Simulation summary

orthorhombic InB6P7 in Fmm2 by PBE+D3 -> N(E) within ~0.4 eV of EF 0.055 states/eV per atom
cubic ordered Sn0.75Si0.25C in P-43m by PET-OMat-S (machine-learned potential) -> Voigt–Reuss–Hill shear modulus 100.3 GPa, isotropic Young's modulus in the Voigt–Reuss–Hill (VRH) scheme 243.8 GPa, elastic stiffness constant C11 235.7 GPa, elastic stiffness constant C12 96.22 GPa, elastic stiffness constant C44 128.0 GPa, Voigt-Reuss-Hill Poisson ratio ν_VRH 0.215